DFT results

Task: estimate the r2SCAN+rVV10 result for a surface Si atom (bonded to 3 Co and 3 Si, and to O of the adsorbate; 0.1 Å below the adsorbate-free surface's top heavy atom) beside intact adsorbed SiMe3(OH) on bare CoSi2(111) slab whose topmost trilayer is Si–Co–Si (θ = 0.91 nm⁻²).
Answer: Si-Co bond length (min) 2.26 Å, maximum Si–Co bond length 2.29 Å, shortest Si–Si bond length 2.56 Å, d_max(Si–Si) 2.60 Å and surface–adsorbate Si–O bond length 1.87 Å